single interstitial W atom in a-Al3O3N, charge +3, mean over cells; r²SCAN (remark: a learned potential made the glass; an electronic state is unsure); Bader charge of W at the transition state of migration 1.73 e; net spin moment at the transition state of migration 3 Bohr magnetons; shortest interatomic distance to W at the migration transition state 1.94 angstrom; deformation energy of the glass at the diffusion transition state 7.76 eV
2H-WSe2 (P63/mmc), Re on W's site next to a vacancy of Se, 2H polytype, at the measured lattice, charge -1, atom: W with 5 Se at 2.49 to 2.59 Å and 1 W at 2.87 Å, 2.4 Å from the defect; r²SCAN; ground-state Bader charge of W 0.94 e; shift in the QTAIM atomic charge of W from its value in the defect-free crystal -0.14 e